Simulation summary

Within r2SCAN meta-GGA, the PtSi/CdZnTe<sub>2</sub>(110) contact is found to have a γ<sub>int</sub> of 0.80 J m-2.

Cd0.125Mg0.875S/Hg0.125Cd0.6875Mg0.1875S on InP(001) was studied in HSE06 with spin–orbit coupling, where its conduction band step from Cd<sub>0.125</sub>Mg<sub>0.875</sub>S to Hg<sub>0.125</sub>Cd<sub>0.6875</sub>Mg<sub>0.1875</sub>S equals -1.168 eV, its valence band step from Hg<sub>0.125</sub>Cd<sub>0.6875</sub>Mg<sub>0.1875</sub>S to Cd<sub>0.125</sub>Mg<sub>0.875</sub>S equals -0.520 eV, its calculated bandgap of Cd<sub>0.125</sub>Mg<sub>0.875</sub>S equals 3.832 eV and its calculated bandgap of Hg<sub>0.125</sub>Cd<sub>0.6875</sub>Mg<sub>0.1875</sub>S equals 2.145 eV.

Within r2SCAN with HSE06 band edges, the Ta<sub>5</sub>B<sub>6</sub>/c-BN(001) contact (remark: this method failed its lab check) is found to have an electron barrier height of 3.09 eV and a hole barrier height of 2.69 eV.

largely disordered Ba<sub>3</sub>Pt on top of a-ZrO<sub>2</sub> was studied in r2SCAN meta-GGA (remark: a learned potential made the glass), where its Φ<sub>m</sub> of the separated electrode equals 2.412 eV and its unrelaxed work of adhesion equals 2.965 J m-2.

the tetragonal Fe<sub>2</sub>B(001)/orthorhombic HfSi(210) interface was studied in r2SCAN+rVV10, where its work of separation equals 3.45 J m-2, its d<sub>min</sub> (film–substrate) equals 2.15 Å and its contact potential difference Φ(Fe<sub>2</sub>B) − Φ(HfSi) equals 1.28 eV.

Within r2SCAN+rVV10, the cubic Nb<sub>3</sub>Pt(100)/orthorhombic Ba<sub>3</sub>GeO(010) interface is found to have a d<sub>min</sub> (film–substrate) of 2.01 Å and a dipole-induced potential shift at the interface of 2.39 eV.

Within r2SCAN meta-GGA, the NiSi<sub>2</sub>/GaSb(100) contact is found to have a γ<sub>int</sub> of 0.90 J m-2.

Within r2SCAN meta-GGA, the YB<sub>2</sub>/ZnSe(110) contact is found to have a γ<sub>int</sub> of 0.12 J m-2.

Within r2SCAN+rVV10 with HSE06 band edges, Cmcm SrSn(111) on Pnma Sr2Ge(001) (remark: this method failed a lab check: a barrier's change between two metals on one substrate) is found to have an electron barrier height of 0.37 eV and a hole barrier height of 0.41 eV.

Within r2SCAN+rVV10, the trigonal Sb<sub>2</sub>Te(0001)/rhombohedral Sb<sub>2</sub>Te<sub>2</sub>Se(0001) interface is found to have a d<sub>min</sub> (film–substrate) of 3.74 Å and a dipole-induced potential shift at the interface of -0.13 eV.

the tetragonal Ta<sub>5</sub>Ge<sub>3</sub>(110)/orthorhombic NiGe(001) interface was studied in r2SCAN+rVV10, where its work of separation equals 3.38 J m-2, its d<sub>min</sub> (film–substrate) equals 2.37 Å and its contact potential difference Φ(Ta<sub>5</sub>Ge<sub>3</sub>) − Φ(NiGe) equals -0.50 eV.

crystalline Ta3NbN4 on amorphous HfO2 with 4.5 O/nm² between them was studied in r2SCAN meta-GGA (remark: a learned potential made the glass), where its Φ<sub>m</sub> of the separated electrode equals 6.127 eV.